r2SCAN run on orthorhombic Sn₃AgCa (Cmmm, No. 65) finished: unscreened Drude plasma energy = 4.54 eV, lowest of the three principal unscreened plasma energies = 2.66 eV, lowest plasmon energy = 12.33 eV, plasmonic figure of merit −ε′/ε″ at 633 nm = 0.31, solar absorptance at zero transmittance = 34 %, visible light transmittance of a 10 nm film = 24 %
r2SCAN run on orthorhombic diruthenium phosphide (Pnma, No. 62) finished: unscreened Drude plasma energy = 2.32 eV, lowest of the three principal unscreened plasma energies = 2.06 eV, solar absorptance at zero transmittance = 42 %, visible light transmittance of a 10 nm film = 16 %, hyperbolic window width = 0.00 eV, average imaginary part of the interband relative permittivity (800–2500 nm) = 39
r2SCAN run on monoclinic Nb₇Ta₃ (C2/m, No. 12) finished: unscreened Drude plasma energy = 7.59 eV, lowest of the three principal unscreened plasma energies = 7.51 eV, lowest plasmon energy = 13.61 eV, plasmonic figure of merit −ε′/ε″ at 633 nm = 0.15, solar absorptance at zero transmittance = 31 %, visible light transmittance of a 10 nm film = 28 %
r2SCAN run on Li2Mg2PdAuGa2 (P-4m2) finished: unscreened Drude plasma energy = 7.25 eV, lowest of the three principal unscreened plasma energies = 7.02 eV, lowest plasmon energy = 2.44 eV, transparency window width above the plasmon energy = 0.00 eV, plasmonic figure of merit −ε′/ε″ at 633 nm = 3.8, solar absorptance at zero transmittance = 24 %